DFT results

formula	symmetry	system	measured	method	remark	result
C16 Al2Cu	-	-	formation enthalpy -9.75 kcal/mol, or -0.141 eV/atom (298 K)	WC	doubtful: it includes the strain energy of another functional's geometry	formation energy per atom -0.18 eV/atom
SiO2 (silicon dioxide)	Cc, #9	ε_biax = -0.75% in the (001) plane	-	DFT-HSE06	doubtful	hole conductivity effective mass (directional harmonic mean) 2.361 m_0
Co2NiAg	P21/m, #11	-	-	HSE12s	doubtful: the run may have ended in a false, metastable or unconverged electronic or spin state	net spin moment 1.32 μB/atom
WPt2Se3Te3	Cm, #8	at 4 GPa	-	rVV10	-	bulk modulus 73 GPa
C12F8N4S2	C2/m	at 3 GPa	-	PBE0	-	theoretical Eg^dir 2.031 eV
Lu8O8H7F	R3m, #160	at 5 GPa	-	DFT-PBEsol	-	hole conductivity effective mass (directional harmonic mean) 1.126 m_0
MgSc2N	P63/mmc, #194	-	-	DFT-PBEsol	-	atomic volume 17.4 A^3/atom
CrMo3	Fm-3m, #225	at 5 GPa	-	DFT-r2SCAN	doubtful	average Fermi velocity 3.754 10⁵ m/s
PdCo3SiGe3	Cm, #8	ε_biax = -0.8% in the (100) plane	-	DFT-HSE06	-	DOS near EF (about ±0.2 eV) 0.255 states/eV per atom; ΔE vs. the undeformed cell 1.161 meV atom⁻¹; ⟨σ∥⟩ (tension positive) -1.847 GPa
La2Te2S	R-3m	+3% biaxial strain in the (0001) plane	-	vdW-DF-cx	-	theoretical Eg 1.23 eV
KSrAs	P4/nmm, #129	keeping the KSrSb lattice	-	DFT-HSE06	-	average distance from each atom to its closest neighbor 3.307 Å; mean As-site bond distance (CN = 5) 3.267 Å
W2Mo	Cmcm, #63	ε_biax = +0.8% in the (001) plane	-	DFT-PBEsol	-	atomic volume 15.7 A^3/atom
Al4NAsSb2	P3m1, #156	-	-	DFT-r2SCAN	-	theoretical Eg 0.00 eV
CuSnBi2	I-42d, #122	-	-	DFT-HSE06	-	DOS near EF (about ±0.2 eV) 0.467 states/eV per atom
TiCo7	P-6m2, #187	-	-	DFT-r2SCAN	doubtful	atomic volume 11.1 A^3/atom
CoPtNi3Al5	P4mm, #99	P4mm ordering, 18% unlike pairs	-	DFT-r2SCAN	-	DOS near EF (about ±0.4 eV) 0.441 states/eV per atom